interstitial H near the interface of amorphous Al2O3 on β-Ga2O3(-201), distance to interface 2 = 1.2 Å, in a-Al2O3, CN(O) = 1 at q = +1, CN(Ga) = 1 at q = -1 by HISS (remark: one site in one model; one charge is only metastable; the same calculation in HSE06 missed its lab check) -> (+1/0) CTL referenced to the VBM of β-Ga2O3 6.62 eV